DFT results

PbSc₂Te₄ (#62)
functional: r2SCAN+rVV10, averaged at 300 K
mean hole mass: 0.54 mₑ

PbBi₂Se₄ (#166)
functional: r2SCAN+rVV10, without spin-orbit coupling, averaged at 300 K, over all directions
mean hole mass: 0.38 mₑ

V₂MoO₈ (#35)
functional: r2SCAN+rVV10, averaged at 300 K
mean hole mass: 2.10 mₑ

SnO₂ (#164)
functional: r2SCAN+rVV10, averaged at 300 K
mean hole mass: 3.09 mₑ

GeSiTe3 (C2/m)
functional: r2SCAN+rVV10, without spin-orbit coupling, averaged at 300 K, over all directions
mean hole mass: 0.66 mₑ

KTlGeS₃ (#12)
functional: r2SCAN+rVV10, averaged at 300 K
mean hole mass: 1.12 mₑ

Ba2TiOF6 (C2/m)
functional: r2SCAN+U+rVV10, without spin-orbit coupling, averaged at 300 K, over all directions
remark: or more
mean hole mass: 50.00 mₑ

CuGa3P2Se2 (P-4m2)
functional: r2SCAN, without spin-orbit coupling, averaged at 300 K, over all directions
mean hole mass: 0.69 mₑ

Ca₂BeN₂ (#14)
functional: r2SCAN, averaged at 300 K, over all directions
mean hole mass: 1.26 mₑ

YMoB₄ (#55)
functional: r2SCAN+rVV10, averaged at 300 K
mean hole mass: 0.47 mₑ

BiGaO₃ (#54)
functional: r2SCAN+rVV10, averaged at 300 K
mean hole mass: 1.61 mₑ

SiPN₃ (#4)
functional: r2SCAN, averaged at 300 K, over all directions
mean hole mass: 1.86 mₑ

MgAl₂Te₂S₂ (#166)
functional: r2SCAN+rVV10, averaged at 300 K
mean hole mass: 0.87 mₑ

Ag2HgSnTe3S (Cm)
functional: r2SCAN+rVV10, averaged at 300 K
mean hole mass: 0.48 mₑ